Computed values

With DFT (PBEsol), we obtain for CuAu-ordered InGaSb₂ an energy difference ΔE with respect to the C222 phase of -78.14 meV per atom.